Task: estimate the DFT-LDA result for orthorhombic NbMoSe4 (Pmma).
Answer: computed bandgap 0.0 eV

Task: estimate the BLYP result for the (100) face of orthorhombic Cr5Al (Cmmm) (thickness t = 8.2 Å) (remark: doubtful).
Answer: computed bandgap 0.0 eV